DFT results

Fe-doped antipolar orthorhombic Pbca HfO2 with 6.25% Fe on the cation sites and 1.56% charge-compensating O vacancies on the O sites, stress-free, Hf30Fe2O63 SQS supercell, one configuration by HSE06 on r²SCAN+rVV10 geometries (remark: not checked against measurements) -> energy above the polar orthorhombic phase (Pca2_1) -6.4 meV per formula unit